Simulation summary

Formula, Symmetry, Case, Theory, Remark, Result
otherwise H-saturated Si(001)(2×1), -, "reaction CH3* + H* → CH4(g) (recombinative desorption) at facing atoms of two dimer rows (Ge-CH3 and Ge-H), 2.36 nm² supercell", rev-vdW-DF2//r2SCAN+rVV10, "not checked against measurements; a state with two lone dangling bonds may have a lower, spin-polarized form", "energy of reaction to the separated products 1.29 eV; E_rxn, adsorbed final state, no desorption 1.14 eV; ΔE_des of the gaseous product 0.15 eV"
amorphous In-Ga-Zn oxide (In:Ga:Zn = 1:1:2), -, "O atom (bonded to 2 In and 1 Zn at 2.00 to 2.05 Å), defect-free, quenched sample 5", LAK on r2SCAN geometries, "such values missed their lab check; a learned potential made the glass; the sign means little, as η is near 1", nuclear quadrupole coupling constant C_Q of ¹⁷O 2.33 MHz
C replacing Si at the Σ11 (113)[1-10] STGB in fluorite-structure NiSi2, -, solute concentration at the boundary of 1 atom/0.72 nm², PBEsol, not checked against measurements; the solute relaxes over 1 Å off that site, energy change on moving the solute from a substitutional site in bulk NiSi2 to the most stable segregation site -1.98 eV
gas-phase dissociative ionization e⁻ + GaEtCl → GaCl + C2H5⁺ + 2 e⁻, -, -, ωB97M-V//ωB97X-D3(BJ), not checked against measurements, thermochemical threshold at 0 K 8.63 eV
hydroxylated m-HfO2(-111) with terminal and bridging OH coverages of 2.3 and 2.3 nm⁻², -, "Hf atom (in C9H24HfN3; bonded to 3 N, and to 2 O of the surface) of the adsorbed product of the step O-H* + Hf(NEtMe)4 → O-Hf(NEtMe)3* + HNEtMe, θ = 0.76 nm⁻²", HSE06 ΔSCF on r2SCAN+rVV10 geometries, "its lab check passed, but had no case like this; the product may have lower forms; less sure for a transition metal in a compound", Hf 4f7/2 binding energy shift relative to the substrate peak -0.68 eV
MoO(OH)Br2* + H* → MoOBr2* + H2O* on the Mo/N-terminated β-Mo2N(001) surface, -, -, RPBE//rev-vdW-DF2, "the saddle is only one stage's, and another may be higher; DFT didn't follow the whole path", activation energy Ea (reference: reactants adsorbed separately) 1.96 eV
CuAu-ordered GaAlAs2, P-4m2, "interstitial O, an ordered alloy", r2SCAN with HSE06 band edges, a further charge may be stable; a lower state may be missing, "maximum stable charge state, q_max 0.00 e; minimum stable charge q_min -2 e"
a-SiO2 with an OH site density of 4.1 sites/nm², -, "reaction [C4H12NSi]* + Ru(cymene)(chd) → [C4H12NSi]Ru(cymene)* + chd (Ru(cymene)(chd) = (1,3-cyclohexadiene)(p-cymene)ruthenium) at a full inhibitor layer of bis(dimethylamino)dimethylsilane (bound by SiMe2(NMe2)2 + H* → SiC4H12N* + C2H7N; 2.1 per nm²), less one molecule per cell,, cell footprint 1.45 nm², gas pressure set to 10 Pa", transition-state theory on r2SCAN+rVV10, "not checked against measurements; from a constrained structure, not a true saddle; one patch of a glass that a learned potential made; the reference layer relaxed to a lower form; the slab has a lower form; the true top may be higher; with estimated vibrations", log10 of the first-order pre-exponential factor for reaction of the adsorbed species in s⁻¹ at 250 °C 12.0; log10 of the rate constant from the adsorbed state in s⁻¹ at 250 °C -14.4